First-principles data

| Crystal | Space group | Functional | Field gradient Vzz (Cu) [×10²¹ V/m²] | Field gradient's asymmetry (Cu) | Quadrupole coupling size (Cu) [MHz] | Highest NQR line (Cu) [MHz] |
|---|---|---|---|---|---|---|
| LaY₂Cu₂Al₇ | No. 166 | r2SCAN | -0.64 | 0.00 | 3.42 | 1.71 |